crystal, space group, system, method, remark, surface energy [J/m²], expt.
HgP4, P21/c, "(010) surface, 15.6 Å film", r²SCAN, -, 0.73, -
Ta2WCN2, #38, "(010) surface, 7.3 Å slab", vdW-DF, doubtful: it includes the strain energy of another functional's geometry, 3.39, -
hafnium silicide HfSi, #194, "(10-10) surface, 15.9 Å slab", GGA-PBEsol, -, 1.51, -
CrMoN2, P63/mmc, "(10-10) surface, 7.2 Å film", GGA-PBE, doubtful, 2.05, -
K2Be2AsP, #187, "(11-20) surface, 3.8 Å slab", GGA-PBEsol, -, 0.56, -
potassium sulfide K2S, #225, "(111) surface, 12.7 Å slab", GGA-PBEsol, -, 0.19, -
ordered TaAs0.5P0.5, #44, "(010) surface, 6.8 Å slab", GGA-PBEsol, doubtful: it includes the strain energy of another functional's geometry, 2.73, -
nickel silicide NiSi, #59, "(010) surface, 11.4 Å slab", GGA-PBEsol, -, 1.93, -
AgCu3O2, R-3m, "(0001) surface, 12.3 Å film", PBE+U, doubtful: it includes the strain energy of another functional's geometry, 0.24, -
NbW intermetallic, #65, "(100) surface, 4.8 Å slab", GGA-PBE, doubtful: it includes the strain energy of another functional's geometry, 3.25, -
cubic GaAs, -, "(110) surface, 12.1 Å slab", rev-vdW-DF2, doubtful: it includes the strain energy of another functional's geometry, 0.74, "surface energy 0.87 J/m² ((110) face, fracture energy, fracture experiments)"
Li2MgPb, P63/mmc, "(0001) surface, 13.0 Å film", GGA-PBEsol, -, 0.34, -
ordered Hf0.5Ti0.5O2, #113, "(100) surface, 7.0 Å slab", MACE-MPA-0 (machine-learned potential), -, 0.86, -
ordered LiCl0.5Br0.5, #123, "(110) surface, 10.7 Å slab", GGA-PBE, -, 0.08, -
lithium iron arsenide LiFeAs, #129, "(100) surface, 3.8 Å slab", revPBE, doubtful: it includes the strain energy of another functional's geometry, 0.93, -
TiNiAl4 intermetallic, #38, "(010) surface, 5.9 Å slab", MEAM (force field), -, 1.45, -